RhSb (Pnma) (r2SCAN structure, axes b < a < c) was studied in LAK, where its vF (Fermi-surface average) equals 5.67 ×10⁵ m/s.
Cu2SnTe3 (Imm2) (relaxed using the r2SCAN functional, a the shortest axis and b the longest) was studied in r2SCAN with spin–orbit coupling (remark: without dispersion, so weakly bound layers or chains may lie too far apart; its Fermi surface is small, so slight doping could change this greatly; it has a gap, or nearly one, in some functional, so may be no metal), where its vF (Fermi-surface average) equals 3.92 ×10⁵ m/s.
Within r2SCAN with spin–orbit coupling, BaCu2Ga (R-3m) (r2SCAN-relaxed structure) is found to have a vF (Fermi-surface average) of 8.00 ×10⁵ m/s.
Within LAK, AlPtY (Pnma) (r2SCAN-relaxed structure, b < a < c) is found to have a vF (Fermi-surface average) of 5.03 ×10⁵ m/s.
Pd2In3 (P-3m1) (r2SCAN structure) was studied in hybrid DFT (HSE06), where its vF (Fermi-surface average) equals 11.5 ×10⁵ m/s.
Within hybrid DFT (HSE06), B6Y (Pm-3m) (r2SCAN-relaxed structure) is found to have a vF (Fermi-surface average) of 11.8 ×10⁵ m/s.
Within DFT (PBEsol), CsCl-type IrGa (Pm-3m) (r2SCAN structure) is found to have a vF (Fermi-surface average) of 8.79 ×10⁵ m/s.
PdSn4 (Ccce) (r2SCAN-optimized geometry with lattice parameters c < a < b) was studied in DFT (r2SCAN), where its vF (Fermi-surface average) equals 8.23 ×10⁵ m/s.
Al2Si2Y (P-3m1) (r2SCAN-relaxed structure) was studied in hybrid DFT (HSE06), where its vF (Fermi-surface average) equals 8.81 ×10⁵ m/s.
O2Os (Pa-3) (r2SCAN-relaxed structure) was studied in LAK, where its vF (Fermi-surface average) equals 3.17 ×10⁵ m/s.
As6Ge6Na (C2/m) (r2SCAN-optimized geometry with lattice parameters b < c < a) was studied in LAK, where its vF (Fermi-surface average) equals 4.47 ×10⁵ m/s.
PdSc2 (Fd-3m) (r2SCAN-relaxed structure) was studied in r2SCAN with spin–orbit coupling (remark: it has a gap, or nearly one, in some functional, so may be no metal), where its vF (Fermi-surface average) equals 1.02 ×10⁵ m/s.
Within DFT (r2SCAN), BIrLi (Fddd) (r2SCAN-relaxed structure, a < b < c) is found to have a vF (Fermi-surface average) of 5.24 ×10⁵ m/s.
Within LAK, GePtZr (Pnma) (r2SCAN-relaxed structure, b < a < c) (remark: its Fermi surface is small, so slight doping could change this greatly) is found to have a vF (Fermi-surface average) of 3.48 ×10⁵ m/s.
ZrRhSn (P-62c) (r2SCAN structure) was studied in DFT (r2SCAN), where its vF (Fermi-surface average) equals 2.77 ×10⁵ m/s.
Within hybrid DFT (HSE06), Hg11K3 (Immm) (r2SCAN-relaxed structure, a < b < c) is found to have a vF (Fermi-surface average) of 7.20 ×10⁵ m/s.
HPd3Tl (Pm-3m) (r2SCAN-relaxed structure) was studied in hybrid DFT (HSE06), where its vF (Fermi-surface average) equals 8.66 ×10⁵ m/s.
Ca5Pt3 (I4/mcm) (r2SCAN-relaxed structure) was studied in LAK, where its vF (Fermi-surface average) equals 5.01 ×10⁵ m/s.
CuNiSb2 (P-3m1) (r2SCAN-relaxed structure) was studied in LAK, where its vF (Fermi-surface average) equals 9.28 ×10⁵ m/s.
Ca3Pd2 (R-3) (r2SCAN-relaxed structure) was studied in DFT (PBEsol), where its vF (Fermi-surface average) equals 4.39 ×10⁵ m/s.
Be17Zr2 (R-3m) (r2SCAN-relaxed structure) was studied in DFT (PBEsol), where its vF (Fermi-surface average) equals 6.13 ×10⁵ m/s.
Within LAK, TaRh2 (Pnma) (r2SCAN structure, axes b < a < c) is found to have a vF (Fermi-surface average) of 3.46 ×10⁵ m/s.
Bi2Te3-type In2Te3 (r2SCAN-relaxed structure) was studied in LAK (remark: without dispersion, so weakly bound layers or chains may lie too far apart), where its vF (Fermi-surface average) equals 4.91 ×10⁵ m/s.
NbRuP (Pnma) (r2SCAN structure, axes b < a < c) was studied in r2SCAN with spin–orbit coupling, where its vF (Fermi-surface average) equals 3.12 ×10⁵ m/s.
Cu4Ge4Sc3 (Immm) (r2SCAN-relaxed structure, a < b < c) was studied in LAK, where its vF (Fermi-surface average) equals 6.06 ×10⁵ m/s.
BRe3 (Cmcm) (relaxed using the r2SCAN functional, a the shortest axis and b the longest) was studied in LAK, where its vF (Fermi-surface average) equals 5.26 ×10⁵ m/s.
In4Sr (C2/m) (r2SCAN-optimized geometry with lattice parameters b < c < a) was studied in DFT (PBEsol), where its vF (Fermi-surface average) equals 7.41 ×10⁵ m/s.
Within hybrid DFT (HSE06), Sn4Sr (Cmcm) (relaxed using the r2SCAN functional, a the shortest axis and b the longest) is found to have a vF (Fermi-surface average) of 9.55 ×10⁵ m/s.
ThCr2Si2-type As2BaRh2 (I4/mmm) (r2SCAN-relaxed structure) was studied in r2SCAN with spin–orbit coupling, where its vF (Fermi-surface average) equals 4.84 ×10⁵ m/s.
Within hybrid DFT (HSE06), GeNiSr (Pnma) (r2SCAN-relaxed structure, b < a < c) is found to have a vF (Fermi-surface average) of 3.63 ×10⁵ m/s.
Within DFT (r2SCAN), CaCd2 (Imma) (r2SCAN-relaxed structure, a < b < c) is found to have a vF (Fermi-surface average) of 7.04 ×10⁵ m/s.
Heusler Au2ZrIn (Fm-3m) (r2SCAN structure) was studied in hybrid DFT (HSE06), where its vF (Fermi-surface average) equals 9.48 ×10⁵ m/s.